Simulation summary

crystal & symmetry & functional & remark & volume [Å³ per atom] \\
\hline
K-Co-Ga compound KCo$_{2}$Ga$_{9}$ & P6/mmm & optB88-vdW & - & 17.7 \\
LaGdV2O6 & P4/mmm & SevenNet-0 (machine-learned potential) & not the ground state & 12.2 \\